Calculated properties

We ran one-shot HSE06 on r²SCAN+rVV10 orbitals and geometries on a free-standing (001) film of 2 cation layers cut from monoclinic (P21/c) Hf0.5Zr0.5O2 (Hf and Zr in alternate planes, with 2 × (O replaced by 2 F) on each face per 27 Å² cell) (remark: not checked against measurements; the k-mesh can miss a band edge) and found that its IP (surface with the higher vacuum level) is 10.80 eV, its lower of the two faces' vacuum levels minus the valence band edge energy is 10.69 eV, its EA (higher-vacuum-level surface) is 4.30 eV, its lower-vacuum-level-side electron affinity is 4.19 eV and its calculated energy gap (counting any surface states) is 6.50 eV.
When an m-HfO₂ (011) slab in vacuum (P21/c, 8 cation layers) (in-plane cell optimized, areas taken as A0 (as cut), no surface passivation) is calculated with one-shot HSE06 on r²SCAN+rVV10 orbitals and geometries (remark: not checked against measurements; the k-mesh can miss a band edge), the mean ionization potential (IP) of the top and bottom surfaces is 7.16 eV, the electron affinity E_vac − EC (avg. of both sides) is 1.62 eV and the calculated energy gap (counting any surface states) is 5.53 eV.
We ran r²SCAN+rVV10 on an unsupported (101) nanosheet comprising 6 cationic layers of orthorhombic Pca21-ZrO₂ (polar axis [001], no adsorbates) (remark: the same calculation in HSE06 missed its lab check; it may have no barrier to the lower form; only metastable; the k-mesh can miss a band edge) and found that its bulk-referenced IP on the positive side of the polarization is 5.83 eV and its ionisation energy I from bulk Ev at the surface with negative bound charge is 7.31 eV.